DFT results

Task: estimate the GGA-PBE result for Cr2ZrTe4 in C2/m.
Answer: maximum local magnetic moment 3.25 Bohr magnetons, magnetization 0.45 T, absolute spin polarisation at the Fermi level 21 % and lowest energy among non-FM spin configurations, referenced to FM 46 meV per magnetic atom

Task: estimate the r²SCAN+U result for Ba$_{2}$CrTcO$_{6}$ in R$\bar{3}$m.
Answer: maximum local magnetic moment 2.28 Bohr magnetons, magnetization 0.09 T, absolute spin polarisation at the Fermi level 100 % and lowest energy among non-FM spin configurations, referenced to FM -156 meV per magnetic atom

Q: What does r²SCAN+U+rVV10 give for ScVO3 in Cc?
A: The maximum local magnetic moment is 1.48 Bohr magnetons, the magnetization is 0.00 T and the lowest energy among non-FM spin configurations, referenced to FM is -12 meV per magnetic atom.

Q: What does GGA-PBE give for EuRu2P2 in I4/mmm?
A: The maximum local magnetic moment is 6.71 Bohr magnetons, the magnetization is 0.93 T, the absolute spin polarisation at the Fermi level is 39 % and the lowest energy among non-FM spin configurations, referenced to FM is 12 meV per magnetic atom.

Q: What does r²SCAN give for Cs$_{6}$Cr$_{5}$S$_{8}$ in Cm?
A: The maximum local magnetic moment is 3.19 Bohr magnetons, the magnetization is 0.00 T and the lowest energy among non-FM spin configurations, referenced to FM is -307 meV per magnetic atom.

Q: What does r²SCAN+U give for Ba3FeIrO7 in I4mm?
A: The maximum local magnetic moment is 3.83 Bohr magnetons, the magnetization is 0.00 T, the absolute spin polarisation at the Fermi level is 0.0 % and the lowest energy among non-FM spin configurations, referenced to FM is -27.5 meV per magnetic atom.

Task: estimate the r²SCAN result for CeIrSi in Pnma.
Answer: maximum local magnetic moment 0.73 Bohr magnetons, magnetization 0.00 T, absolute spin polarisation at the Fermi level 0.0 % and lowest energy among non-FM spin configurations, referenced to FM -6.9 meV per magnetic atom

Task: estimate the GGA-PBE result for FeTa2O6 in Fddd.
Answer: maximum local magnetic moment 3.33 Bohr magnetons, magnetization 0.40 T, absolute spin polarisation at the Fermi level 100 % and lowest energy among non-FM spin configurations, referenced to FM 0.0 meV per magnetic atom
When FeTa2O6 (P42/mnm) is measured, the ordered moment is 4.08 μB (for Fe).

Task: estimate the r²SCAN+rVV10 result for Li$_{2}$MnO$_{2}$ in Immm.
Answer: maximum local magnetic moment 4.01 Bohr magnetons and magnetization 1.11 T

Task: estimate the r²SCAN+U result for LiAlCr$_{4}$O$_{8}$ in F$\bar{4}$3m.
Answer: maximum local magnetic moment 2.38 Bohr magnetons, magnetization 0.00 T and lowest energy among non-FM spin configurations, referenced to FM -50 meV per magnetic atom

Q: What does r²SCAN give for Ra$_{2}$IrO$_{5}$ in P4/mmm?
A: The maximum local magnetic moment is 1.01 Bohr magnetons, the magnetization is 0.00 T and the lowest energy among non-FM spin configurations, referenced to FM is -67.6 meV per magnetic atom.

Task: estimate the r²SCAN+U result for TiVO$_{4}$ in Pc (remark: the magnetic order is undecided).
Answer: maximum local magnetic moment 0.87 Bohr magnetons, magnetization 0.21 T and lowest energy among non-FM spin configurations, referenced to FM 0.0 meV per magnetic atom